Computed values

compound; system; theory; remark; Ea from the adsorbed reactant [eV]
the reaction dmpd* → CH3C(CH)CHC(CH2)CH3* + H* on Ru(0001); dmpd: 2,4-dimethylpentadienyl; rev-vdW-DF2; this method missed its lab check; 0.32
the reaction Mo(CH2CHCH2)Cp(CO)2* → Mo(CH2CHCH)Cp(CO)2* + H* on Mo(110) precovered with 4.6 H per nm²; 1.75 nm² cell; RPBE//rev-vdW-DF2; "a bond is so stretched that an adsorbate may be little more than its pieces; an adsorbed state may be short-lived"; 0.63